We ran DD-r²SCAN on a Ti-for-Hf substitution (Ti(Hf)) in zircon-type hafnium silicate (net spin moment: 1 μB for charge +1, 0 μB for charge 0) and found that its (+/0) donor level above the valence band is 0.85 eV and its (+/0) donor level below the conduction band is 7.74 eV.
We ran hybrid DFT (HSE06) on C on O's site next to Y on Hf's site in monoclinic HfO2 [P21/c] (in its lowest form at each charge) (remark: not checked against measurements) and found that its (2+/0) transition level above the valence band is 3.11 eV, its pressure coefficient of ε(+2/0) − EV is 14 meV/GPa and its linear pressure coefficient of E_CBM − ε(+2/0) is -14 meV/GPa.